DFT results

Task: estimate the DFT (r2SCAN) result for P at the coincidence interface of Cu(001) with TiN(001) (one solute atom per 0.83 nm², matched at 13:9 surface cells, rotated by 33.7°, TiN strained by 1.5% and 1.5%) (remark: not checked against measurements; an idealized interface, with no sites tried inside the TiN).
Answer: free-surface segregation energy, solute on the TiN fracture surface, referenced to a substitutional site in bulk copper (negative if bound) -0.25 eV